{"formula": "alpha-quartz SiO2", "sg": "No. 154", "case": "B_Si-Na_i pair, charge +1, spin 1/2, about C1 symmetry, nucleus: O with 2 Si at 1.60 to 1.62 Å, 2.5 Å from the atom with the most spin", "xc": "HSE", "remark": "not fully relaxed", "isotropic ¹⁷O hyperfine constant A_iso [MHz]": -17.0, "anisotropic part b of the ¹⁷O hyperfine interaction (A∥ = a_iso + 2b) [MHz]": -11.1, "¹⁷O quadrupolar coupling constant C_Q [MHz]": -4.90, "η_EFG": 0.16, "spin-up minus spin-down electron count in the atom's Voronoi cell [electrons]": 0.059, "spin-up minus spin-down s occupation in the atom's PAW sphere [electrons]": 0.003}